Calculated properties

According to r2SCAN, an O atom (bonded to 1 In and 2 Ga; 3.52 Å from the defect) at an O vacancy with one H 3.6 Å away (charge -1; as H on metal; the missing O was bonded to 2 In and 1 Zn; the metals nearest to the vacant site are Zn at 1.4 Å, Ga at 1.5 Å, In at 2.4 Å, Zn at 2.9 Å and Zn at 3.5 Å) in amorphous InGaZnO4 (cooled at 3 K/ps) (remark: such values missed their lab check; a learned potential made the glass; metals trap two of the electrons, and in HSE06 such forms are almost never as stable as charge +1) has a ¹⁷O quadrupole coupling C_Q (eQV_zz/h) of 5.83 MHz and an EFG asymmetry parameter η of 0.58.
According to LAK on r2SCAN geometries, an O atom (bonded to 3 Ga; 3.61 Å from the defect) at interstitial H (charge -1; as H on metal; nearest metals Ga at 1.6 Å, Ga at 2.3 Å, Ga at 2.4 Å, Ga at 2.9 Å and In at 3.2 Å) in amorphous indium gallium oxide with an atomic In:Ga ratio of 1:5 (remark: such values missed their lab check; a learned potential made the glass; usually not the lowest form at this charge) has a ¹⁷O quadrupole coupling C_Q (eQV_zz/h) of 5.97 MHz.
According to LAK on r2SCAN geometries, an O atom (bonded to 2 In and 2 Zn; 3.82 Å from the defect) at two interstitial H from a split H2 (charge 0; as one H on metal and a hydroxyl; the metals nearest to either H are In at 1.8 Å, In at 2.6 Å, In at 2.6 Å, In at 2.6 Å and In at 2.7 Å) in amorphous phase of In-Ga-Zn-O with 4:1:1 cation stoichiometry (remark: such values missed their lab check; a learned potential made the glass) has a ¹⁷O quadrupole coupling C_Q (eQV_zz/h) of 1.68 MHz.
At the r2SCAN level, an O atom (neighbours In at 2.10 Å (which has 6 O), In at 2.18 Å (6 O), In at 2.20 Å (4 O), In at 2.22 Å (6 O); 2.53 Å from the defect) at interstitial H (charge -1; as H on metal; nearest metals In at 1.8 Å, In at 2.3 Å, Ga at 2.5 Å, In at 3.2 Å and Ga at 3.5 Å) in amorphous indium gallium oxide with an atomic In:Ga ratio of 2:1 (remark: such values missed their lab check; a learned potential made the glass; usually not the lowest form at this charge) shows a ¹⁷O quadrupole coupling C_Q (eQV_zz/h) of -1.67 MHz and an EFG asymmetry parameter η of 0.52.
According to r2SCAN, an O atom (bonded to 3 In and 1 Zn; 2.69 Å from the defect) at interstitial H (charge -1; as H on metal; nearest metals Zn at 1.7 Å, Zn at 1.7 Å, Zn at 2.5 Å, Zn at 2.7 Å and In at 3.0 Å) in amorphous phase of In-Ga-Zn-O with 2:1:3 cation stoichiometry (remark: such values missed their lab check; a learned potential made the glass; usually not the lowest form at this charge; includes a lasting rearrangement of the glass) has a ¹⁷O quadrupole coupling C_Q (eQV_zz/h) of 3.55 MHz and an EFG asymmetry parameter η of 0.28.
At the LAK on r2SCAN geometries level, an O atom (bonded to 3 Ga; 3.75 Å from the defect) at interstitial H (charge +1; as a hydroxyl; nearest metals Ga at 2.4 Å, Ga at 2.4 Å, Ga at 2.6 Å, Zn at 2.7 Å and Zn at 3.1 Å) in amorphous gallium zinc oxide with an atomic Ga:Zn ratio of 5:1 (remark: such values missed their lab check; a learned potential made the glass) shows a ¹⁷O quadrupole coupling C_Q (eQV_zz/h) of 5.42 MHz.
At the r2SCAN level, an O atom (bonded to 1 Ga and 2 Zn at 1.84 to 1.99 Å) in amorphous gallium zinc oxide with an atomic Ga:Zn ratio of 1:1 (defect-free, quenched sample 7) (remark: such values missed their lab check; a learned potential made the glass) shows a ¹⁷O quadrupole coupling C_Q (eQV_zz/h) of 4.43 MHz and an EFG asymmetry parameter η of 0.24.
At the HSE06 on r2SCAN geometries level, an O atom (bonded to 2 In and 1 Ga at 1.80 to 2.20 Å) in amorphous In-Ga oxide (In:Ga = 1:2) (defect-free, quenched sample 4) (remark: such values missed their lab check; a learned potential made the glass) shows a ¹⁷O quadrupole coupling C_Q (eQV_zz/h) of 3.43 MHz.
At the r2SCAN level, an O atom (bonded to 4 Zn; 3.65 Å from the defect) at interstitial H (charge +1; as a hydroxyl; nearest metals Zn at 2.4 Å, Zn at 2.5 Å, Zn at 2.5 Å, In at 2.8 Å and Zn at 2.9 Å) in amorphous indium zinc oxide with an atomic In:Zn ratio of 2:1 (remark: such values missed their lab check; a learned potential made the glass) shows a ¹⁷O quadrupole coupling C_Q (eQV_zz/h) of 2.08 MHz and an EFG asymmetry parameter η of 0.54.
According to r2SCAN, an O atom (bonded to 4 Zn; 2.72 Å from the defect) at an O vacancy with one H 2.9 Å away (charge -1; as H on metal; the missing O was bonded to 4 Zn; the metals nearest to the vacant site are Zn at 1.5 Å, Zn at 1.6 Å, Zn at 1.8 Å, Zn at 2.3 Å and Zn at 3.2 Å) in amorphous In-Zn oxide (In:Zn = 1:2) (remark: such values missed their lab check; a learned potential made the glass; it may ionize in a larger cell; metals trap two of the electrons, and in HSE06 such forms are almost never as stable as charge +1) has a ¹⁷O quadrupole coupling C_Q (eQV_zz/h) of -2.37 MHz and an EFG asymmetry parameter η of 0.80.
According to r2SCAN, an O atom (bonded to 1 Ga and 2 Zn; to 1 Ga and 3 Zn without the defect; 2.81 Å from the defect) at an O vacancy holding one H (charge +1; as H on metal; the missing O was bonded to 1 Ga and 2 Zn; nearest metals Zn at 1.7 Å, Zn at 1.8 Å, Ga at 2.9 Å, Zn at 3.0 Å and Zn at 3.5 Å) in amorphous gallium zinc oxide with an atomic Ga:Zn ratio of 1:5 (remark: such values missed their lab check; a learned potential made the glass) has a ¹⁷O quadrupole coupling C_Q (eQV_zz/h) of 5.47 MHz and an EFG asymmetry parameter η of 0.61.
According to HSE06 on r2SCAN geometries, an O atom (bonded to 1 In, 1 Ga and 1 Zn; 2.90 Å from the defect) at an O vacancy holding one H (charge -1; as H on metal; the missing O was bonded to 2 In, 1 Ga and 1 Zn; nearest metals In at 1.7 Å, Zn at 2.2 Å, Ga at 2.3 Å, In at 3.1 Å and Ga at 3.4 Å) in amorphous phase of In-Ga-Zn-O with 2:3:1 cation stoichiometry (remark: such values missed their lab check; a learned potential made the glass; it may ionize in a larger cell; metals trap two of the electrons, and in HSE06 such forms are almost never as stable as charge +1) has a ¹⁷O quadrupole coupling C_Q (eQV_zz/h) of 5.07 MHz.
At the LAK on r2SCAN geometries level, an O atom (bonded to 3 Ga; 2.94 Å from the defect) at interstitial H (charge -1; as a hydroxyl; nearest metals Zn at 2.4 Å, Ga at 2.5 Å, In at 2.6 Å, Zn at 2.7 Å and Zn at 2.7 Å) in amorphous In-Ga-Zn oxide (In:Ga:Zn = 1:4:1) (remark: such values missed their lab check; a learned potential made the glass; it may ionize in a larger cell; metals trap two of the electrons, and in HSE06 such forms are almost never as stable as charge +1) shows a ¹⁷O quadrupole coupling C_Q (eQV_zz/h) of 5.47 MHz.
At the r2SCAN level, an O atom (bonded to 3 In and 1 Ga; 3.71 Å from the defect) at interstitial H (charge +1; as a hydroxyl; nearest metals In at 2.6 Å, Ga at 2.6 Å, Ga at 2.7 Å, In at 2.9 Å and In at 2.9 Å) in amorphous indium gallium oxide with an atomic In:Ga ratio of 3:1 (remark: such values missed their lab check; a learned potential made the glass) shows a ¹⁷O quadrupole coupling C_Q (eQV_zz/h) of -2.79 MHz and an EFG asymmetry parameter η of 0.33.
According to HSE06 on r2SCAN geometries, an O atom (of a hydroxyl; neighbours Ga at 2.02 Å (which has 5 O), In at 2.17 Å (6 O), In at 2.21 Å (6 O); H at 0.994 Å; 0.99 Å from the defect) at interstitial H (charge +1; as a hydroxyl; nearest metals Ga at 2.4 Å, Ga at 2.6 Å, Ga at 2.6 Å, In at 2.6 Å and In at 2.9 Å) in amorphous phase of In-Ga-Zn-O with 3:2:1 cation stoichiometry (remark: such values missed their lab check; a learned potential made the glass) has a ¹⁷O quadrupole coupling C_Q (eQV_zz/h) of -4.58 MHz and an EFG asymmetry parameter η of 0.57.
According to r2SCAN, an O atom (bonded to 3 Ga; 1.54 Å from the defect) at interstitial H (charge -1; as a hydroxyl; nearest metals Ga at 2.3 Å, Ga at 2.6 Å, In at 2.6 Å, Ga at 2.7 Å and In at 2.7 Å) in amorphous indium gallium oxide with an atomic In:Ga ratio of 1:1 (remark: such values missed their lab check; a learned potential made the glass; metals trap two of the electrons, and in HSE06 such forms are almost never as stable as charge +1; includes a lasting rearrangement of the glass) has a ¹⁷O quadrupole coupling C_Q (eQV_zz/h) of 4.60 MHz and an EFG asymmetry parameter η of 0.41.